Simulation summary

* amorphous In-Ga oxide (In:Ga = 1:1), O atom (neighbours Ga at 1.82 Å (which has 4 O), Ga at 1.84 Å (4 O), In at 2.24 Å (6 O); 1.98 Å from the defect) at an O vacancy (charge +2; the missing O was bonded to 1 In and 2 Ga; nearest metals Ga at 2.2 Å, Ga at 2.3 Å, In at 2.5 Å, Ga at 2.8 Å and Ga at 3.6 Å): r2SCAN ΔSCF (remark: not checked against measurements; a learned potential made the glass; without the cell's charged background, about 0.2 eV higher per unit of positive charge) O 1s BE shift vs. mean O BE of the defect-free film 1.23 eV
* (101) surface of α-cristobalite SiO₂ with a single-silanol density of 4.9 nm⁻², O atom (in a molecule with no bond to the surface; bonded to H and C; accepting 2 H bonds from O, donating an H bond to O) of intact adsorbed tBuOH, coverage 0.61 × 10¹⁴ cm⁻²: PBEsol ΔSCF on r2SCAN+rVV10 geometries (remark: not checked against measurements) core-level O 1s binding-energy shift (relative to O bonded to H and C in gaseous tBuOH) 0.16 eV
* a-SiO₂ on a-InGaZnO₄, O atom (bonded to 1 H at 1.02 Å and 2 Ga at 1.86 to 2.02 Å; bonded to the added H; 4.2 Å into the amorphous InGaZnO4 from the interface) at a Ga vacancy with added H (charge -2; 3.0 Å into the amorphous InGaZnO4 from the interface) in a stack: r2SCAN ΔSCF on HSE06 geometries (remark: atoms' shifts narrowly missed their lab check; one small model of the interface; includes a wider rearrangement of the stack) O 1s core-electron binding energy shift (ΔCEBE), zeroed at the interior average of the amorphous InGaZnO₄ film without the defect 0.78 eV
* a-GaZnO (Ga:Zn = 5:1), O atom (neighbours Ga at 1.88 Å (which has 5 O), Ga at 1.88 Å (5 O), Ga at 1.93 Å (5 O); 3.79 Å from the defect) at interstitial H (charge -1; as H on metal; nearest metals Ga at 1.6 Å, Ga at 2.1 Å, Ga at 2.5 Å, Ga at 3.0 Å and Ga at 3.7 Å): HSE06 ΔSCF on r2SCAN geometries (remark: not checked against measurements; a learned potential made the glass; usually not the lowest form at this charge; includes a lasting rearrangement of the glass; without the cell's charged background, about 0.2 eV higher per unit of positive charge) O 1s BE shift vs. mean O BE of the defect-free film -0.94 eV